DFT results

PET-OMat-S (machine-learned potential) predicts that a germanium substitutional on antimony (GeSb) in pyrite-type gold diantimonide (site fraction 1/16) has a substitution energy of 0.1 eV.
PBE gives the (111) facet of pyrite-type platinum diantimonide in Pa-3 (7.5 Å thick film) (remark: doubtful: the cell's symmetry or starting geometry may have kept it from a lower structure) a density of states within about 0.4 eV of the Fermi level of 0.657 states/eV per atom.
PBEsol predicts that the (100) facet of WMo in Cmmm (4.7 Å thick film) has a mean distance to the nearest neighbour of 2.642 Å, a distance between the film's outermost nuclei of 2.961 Å and a shortest distance between two atoms of 2.627 Å.
r²SCAN+rVV10 gives the (101) facet of L10 NiFe (6.2 Å thick film) a net magnetic moment of 1.8 μB per atom.
r2SCAN gives the (110) facet of zinc-blende tin carbide (5.4 Å layer with hydrogen surface passivation) an electron affinity of 2.2 eV.
PBE+D3(BJ) gives a neutral tin vacancy (VSn) (site 2 of 2) in a sheet of Sn3PbO4 (32 atoms per supercell) (remark: doubtful) an electron affinity of 4.3 eV.
PBE+D3(BJ) gives a two-dimensional structure of WSSe in P-3m1 (1 ML) (remark: doubtful) an ionization potential of 5.8 eV.
PBE0 predicts that Cu substituting for Zn in zinc-blende ZnS in F-43m (25% Cu) (remark: doubtful: the cells may be in different spin or electronic states, so their differences needn't come from the stated change) has a computed widest gap near the Fermi level of 3.073 eV. In experiments on undoped ZnS (sphalerite, F-43m), the band gap is 3.54 eV (298 K).
r²SCAN+D3(BJ) predicts that a two-dimensional structure of BiSbTe3 in R3m (N = 2 layers) (remark: doubtful) has an electron affinity of 4.2 eV.
r2SCAN predicts that a thin (111)-oriented layer of Fe3Pt (~9 Å thick) has a density of states within about 0.2 eV of the Fermi level of 1.164 states/eV per atom, a spin polarisation near the Fermi level of -64.27 % and a largest spin moment on one atom of 3.170 μB.
PW91 predicts that the (010) surface of ZrTiSi2 in Pmc21 (15.4 Å film) has a computed band gap of 0.0 eV.
LDA gives the (100) facet of Ga3Al2P2As3 in Imm2 (4.0 Å thick film) an electron affinity of 3.7 eV.